Compound; Symmetry; Case; Functional; Magnetic moment [μB per atom]
SrEu; Cmmm, #65; [010], [001] shear strain component = +4.5%; WC; 0.0